{"compound": "RbInZr₂O₆", "space_group": "I-42m", "method": "revPBE", "remark": "without LO-TO splitting", "highest phonon wavenumber at q = 0 (without LO–TO splitting) [cm-1]": 738}
{"compound": "ordered InP₀.₈As₀.₂", "space_group": "I-4m2", "system": "ε_biax = +0.75% in the (001) plane", "method": "GGA-PBE", "lattice strain Δd/d_0 of the (001) planes [%]": -0.793}
{"compound": "RuPtS₄", "space_group": "Cmmm", "method": "PET-OMat-S (machine-learned potential)", "lowest Γ-point phonon frequency excluding acoustic modes (imaginary reported as negative) [cm-1]": -143.0}
{"compound": "ordered MoSe₀.₇₅Te₁.₂₅", "space_group": "Pm", "system": "uniaxial [010] strain of +1%", "method": "rVV10", "remark": "doubtful: the average over energy may be far from the value at the Fermi level itself, and can even change the other way", "DOS within ~0.4 eV of E_F [states/eV per atom]": 0.370}